Q: What does DFT-LDA give for GaAl₂AsSb₂ (P3m1, no. 156) (-2.25% biaxial strain parallel to (0001), zero out-of-plane strain)?
A: The energy relative to the unstrained structure is 13.13 meV atom⁻¹ and the direction-averaged in-plane stress σip (positive for tension) is -3.778 GPa.

Task: estimate the r2SCAN meta-GGA result for Be₃CdS₃Se (R3m, no. 160).
Answer: hole conductivity effective mass (directional harmonic mean) 0.514 m₀, modulus of rigidity (Hill average) 42.24 GPa, E_Hill 107.3 GPa, C11 133.6 GPa and C12 43.04 GPa

Task: estimate the LAK result for rock-salt LiCl.
Answer: formation energy per atom -2.15 eV atom⁻¹
Measurements on LiCl (Fm-3m) find a formation enthalpy of -409.9 kJ/mol (298 K).

Task: estimate the LAK result for ZrN (P6̄m2, no. 187).
Answer: formation energy per atom -1.44 eV atom⁻¹
Experimentally, ZrN (Fm-3m) has a formation enthalpy of -1.891 eV/atom (298 K).

Q: What does DFT (PBEsol) give for Ca₂NBr (R3̄m, no. 166) (+0.75% (0001) biaxial strain)?
A: The energy relative to the unstrained structure is 1.021 meV atom⁻¹ and the direction-averaged in-plane stress σip (positive for tension) is 1.091 GPa.

Task: estimate the SevenNet-0 (machine-learned potential) result for TiTaAl₄ (Imma, no. 74) (+2.4% (100) biaxial strain).
Answer: average volume per atom 16.3 Å³/atom

Q: What does r2SCAN meta-GGA give for CaPtF6 (R-3)?
A: The calculated energy band gap is 3.00 eV.

Task: estimate the DFT (PBEsol) result for BaPbTi₂O₆ (Pm, no. 6) (-1% (001) biaxial strain).
Answer: calculated energy band gap 1.79 eV